First-principles data

At the r2SCAN+U, from the elastic constants level, RaBaNi2O6 [P-6m2] shows a polycrystalline P-wave velocity VP of 4.44 km/s, a vt (polycrystal) of 2.12 km/s and an elastic Debye temperature of 272 K.
According to r2SCAN, from the elastic constants, trigonal ScAlCO [P3m1] has a polycrystalline P-wave velocity VP of 9.97 km/s, a vt (polycrystal) of 5.98 km/s and an elastic Debye temperature of 867 K.